Simulation summary

Within rev-vdW-DF2, H adatom on Al/Co-terminated CoAl(110) with 3.3 PF$_{3}$ per nm² preadsorbed (0.91 nm² of surface per periodic cell) is found to have a shortest interfacial H–Co bond, adsorbate H to surface Co of 1.69 angstrom.